Calculated properties

Bi2S3, two-dimensional structure
functional: PBEsol
ionization energy: 6.37 eV

PtPdSe2S2, sheet, -0.8% biaxial strain in its plane
functional: HSE06
ionization energy: 6.13 eV

Mo2SeTe3, two-dimensional structure, uniaxial Δa/a0 = +1%, with a the shortest lattice vector
functional: r2SCAN
remark: doubtful
ionization energy: 5.29 eV

Sb4SeTe5, sheet
functional: PBE
ionization energy: 4.97 eV

AsSbSeTe2, two-dimensional structure
functional: revPBE
remark: doubtful
ionization energy: 4.93 eV

HfSnSeS3, two-dimensional structure, uniaxial Δa/a0 = +2%, with a the shortest lattice vector
functional: PBE
ionization energy: 6.48 eV

Mo2SeS3, two-dimensional structure, uniaxially strained by +2.4% along a shortest lattice vector, transverse dimensions unchanged
functional: HSE06@PBE
remark: doubtful
ionization energy: 5.72 eV

Sc2SSe2, two-dimensional structure
functional: PBEsol
ionization energy: 6.28 eV

GeBi2Te4, two-dimensional structure
functional: PBEsol
remark: doubtful
ionization energy: 4.62 eV

NiO8Cl2, sheet
functional: HSE06
ionization energy: 9.94 eV

SnCdSeTe, two-dimensional structure
functional: PBEsol
remark: doubtful
ionization energy: 4.61 eV

ZrPI, two-dimensional structure, under an in-plane biaxial strain of +3%
functional: r2SCAN
remark: doubtful
ionization energy: 6.78 eV

ZrSn3S4Se4, two-dimensional structure
functional: revPBE
remark: doubtful
ionization energy: 5.98 eV

In5GaSe6, sheet, +1.5% biaxial strain in its plane
functional: PBE0@PBE
ionization energy: 6.60 eV

WMoTe4, two-dimensional structure
functional: rev-vdW-DF2
ionization energy: 4.90 eV

Sb2OTe2, sheet, +0.75% biaxial strain in its plane
functional: PBE+D3(BJ)
ionization energy: 4.67 eV

GeS2, sheet, +3% uniaxial strain in its plane, at right angles to a shortest lattice vector, other dimensions held
functional: WC
ionization energy: 5.57 eV

As4S3Se3, two-dimensional structure, under an in-plane biaxial strain of +2%
functional: PBE+D3
remark: doubtful
ionization energy: 5.33 eV

GeBiSbSe4, sheet
functional: HSE06@PBE
ionization energy: 5.79 eV

GeSSe, two-dimensional structure
functional: HSE06@PBE
remark: doubtful
ionization energy: 6.48 eV

MoCl3, sheet, +3.6% biaxial strain in its plane
functional: PBE
remark: doubtful
ionization energy: 5.23 eV

Sb2Se3, two-dimensional structure
functional: PBE
ionization energy: 5.22 eV

SnMgO2, two-dimensional structure, under an in-plane biaxial strain of -1%
functional: r2SCAN
ionization energy: 5.45 eV

MgCl2, two-dimensional structure
functional: LDA
ionization energy: 8.22 eV